{"formula": "F|Si2Ge2|H at −2.6% strain with 15×10¹² electrons per cm²", "xc": "LDA (rigid bands)", "Stark shift of the band gap [meV]": -112}